First-principles data

[rev-vdW-DF2] OH-terminated α-cristobalite SiO2(101) with 4.9 single Si-OH groups per nm², band of the O-H stretch of weakly hydrogen-bonded OH bonded to Si (one mode per cell) at the reacting site after the step O-H* + Ru(EtCp)(dmpd) → O-Ru(dmpd)* + EtCpH (dmpd = 2,4-dimethylpentadienyl), lateral cell size 1.6 nm² (remark: not checked against measurements; the product may have lower forms): IR intensity per cell with the field normal to the surface = 230 km/mol